Simulation summary

formula; symmetry; case; theory; remark; ΔE_sub [eV]
Ge2Si3Sn; P3m1; B_Si center (next to 3 Si and 1 Sn), 1 in 12; PW91; doubtful: it includes the strain energy of another functional's geometry; 0.75